crystal; symmetry; system; theory; remark; result
PbMgSSe; P4/mmm; -; r²SCAN; -; formation energy -0.94 eV atom⁻¹
La-Ag-Al-Ga compound La₂Ag₆AlGa₃; P-6m2; -; GGA-PBEsol; -; "single-crystal elastic constant C33 144.6 GPa; single-crystal elastic constant C44 39.78 GPa; ν_H 0.351; isotropic aggregate V_P 4.000 km s⁻¹; transverse sound velocity v_t of the polycrystalline aggregate 1.918 km s⁻¹; Debye temperature from elastic constants 237.6 K"
lithium bismuth sulfide (Li₃BiS₄); I-42m; -; r²SCAN; -; "hole conductivity effective mass (directional harmonic mean) 0.671 mₑ; ω_max(Γ) of the simulation cell 387.2 cm^-1"
Ti-Ir-Co-In compound TiIrCoIn; F-43m; in the unit cell of ScIrCoIn; r²SCAN; -; net magnetization 0.26 μ_B/atom
TaZrC; P31m; -; GGA-PBEsol; -; bulk modulus B_0 214 GPa
SrZrPb2O7; C2; -; r2SCAN50; -; calculated electronic band gap 4.85 eV
La-Cu-Ni compound La₆Cu₃Ni; Amm2; -0.5% axial strain in the [010] direction; HSE; -; "DOS within ~0.2 eV of E_F 0.799 states/eV per atom; E(ε) − E(0) 0.133 meV/atom; uniaxial stress (+ tensile, − compressive) -0.249 GPa"
ordered Si₀.₅Ge₀.₅O₂; P1; (100) biaxial strain, ε = +1%; r²SCAN; -; "E(ε) − E(0) 0.707 meV/atom; ⟨σ_∥⟩ (tension positive) 0.801 GPa"
Ta₄Zr₄Si₃Ge; I4mm; -; PET-OMat-S (machine-learned potential); -; V/N 18.4 Å^3/atom
Al2Se5; I4/m; -1% biaxial strain in the (001) plane; PBEsol+D3(BJ)-ATM; -; "min. optical phonon freq. at Γ (imag. as negative) 98.98 cm^-1; average electronic part of the relative permittivity 11.69; directionally averaged long-wavelength refractive index 3.420; refractive index difference n_e − n_o -0.951"
Al₂In₃NAs₄; R3m; -; r²SCAN; -; "ρ 5.067 g/cm^3; mean nearest-neighbor separation 2.363 Å; cell length a 4.044 Å; unit-cell parameter c 49.42 Å; mean distance d_avg of the 4 nearest atoms from the As site 2.533 Å"
Ti-Pd-Au compound TiPdAu; I4mm; (110) biaxial strain, ε = -1.5%; GGA-PBEsol; -; "DOS within ~0.2 eV of E_F 0.501 states/eV per atom; Fermi-surface average of v_F 3.728 10⁵ m/s; E(ε) − E(0) 9.127 meV/atom; ⟨σ_∥⟩ (tension positive) -6.527 GPa"
Mg-Y-Cu compound MgY₂Cu; P4mm; in the unit cell of MgY₂Ag; LAK; -; net magnetization 0.00 μ_B/atom
barium lanthanum tantalum oxide (Ba₂LaTaO₆); R-3; uniaxially strained by +2.4% along [1-100], zero transverse strain; HSE; -; "calculated minimum direct energy gap 5.158 eV; uniaxial stress (+ tensile, − compressive) 4.666 GPa"
Sn₂Ge₃Se₂Te₃; Cm; -; r²SCAN; -; formation energy -0.15 eV atom⁻¹
lanthanum yttrium copper oxide (La₂YCu₃O₆); C2/m; -; r2SCAN+D3(BJ)-ATM; doubtful; m_e* 0.74 mₑ